| compound | method | remark | result |
|---|---|---|---|
| cubic CaF₂(111)/monoclinic Gd₃BiO₃(20-1), lattice match 2 | r²SCAN+rVV10 with HSE06 band edges | 4f levels left out | valence offset (film less substrate) -8.42 eV; conduction offset (film less substrate) 0.447 eV |
| R3c BiFeO3(11-20) on Pnma SrTa2O6(100) | r²SCAN+rVV10 | - | work of separation 2.29 J/m²; shortest distance across 1.92 Å; interface dipole 0.415 eV |
| cubic CoSi₂(111) with a cubic ZrN(100) overlayer | r²SCAN+rVV10 | - | work of separation 2.44 J/m²; shortest distance across 1.95 Å; contact potential -3.00 eV |
| P4/mmm TiAl(110) on P42/nmc ZrO2(001) | r²SCAN+rVV10 | - | shortest distance across 1.89 Å; interface dipole 0.0107 eV |